Simulation summary

crystal & symmetry & case & method & specific surface energy [J/m^2] \\
\hline
Ce$_3$HgO & #221 & (110) facet & r²SCAN+rVV10 & 1.2 \\